{"formula": "AuLa2Ge (110) surface", "sg": "No. 123", "case": "t_film = 5.1 Å", "xc": "PBEsol", "density of states N(E) averaged over approximately EF ± 0.2 eV [states/eV per atom]": 1.033}
{"formula": "Hf2CuGe", "case": "(010) film, about 8 Å thick (on the ordered crystal's own axes)", "xc": "mBEEF", "density of states N(E) averaged over approximately EF ± 0.2 eV [states/eV per atom]": 0.693}
{"formula": "ZrSeTe", "sg": "No. 8", "xc": "rVV10", "density of states N(E) averaged over approximately EF ± 0.4 eV [states/eV per atom]": 0.270}
{"formula": "In4Pd4Mg5", "sg": "No. 2", "case": "neutral B interstitial defect (B_i), supercell size: 26 atoms", "xc": "optB88-vdW", "density of states N(E) averaged over approximately EF ± 0.4 eV [states/eV per atom]": 0.322}
{"formula": "MnAuSe4", "sg": "P2/m", "case": "Cd substituting for Mn, 12.5% Cd", "xc": "r²SCAN", "density of states N(E) averaged over approximately EF ± 0.4 eV [states/eV per atom]": 0.356, "spin polarization near the Fermi level [%]": -15.25, "total spin magnetic moment of the cell [μ_B]": 18.16, "largest atomic spin magnetic moment [μ_B]": 3.111}
{"formula": "Y2CaAs2", "sg": "No. 127", "xc": "vdW-DF-cx", "remark": "doubtful: it includes the strain energy of another functional's geometry", "E_f [eV atom⁻¹]": -1.28}
{"formula": "YbCsS2 (11-20) surface", "sg": "No. 166", "case": "t_film = 7.9 Å", "xc": "HSE12s", "remark": "4f levels left out", "calculated Eg [eV]": 3.38}
{"formula": "RhHf3S6", "sg": "No. 148", "xc": "MACE-MPA-0 (machine-learned potential)", "remark": "without LO-TO splitting", "maximum zone-center phonon frequency (no LO-TO splitting) [1/cm]": 321}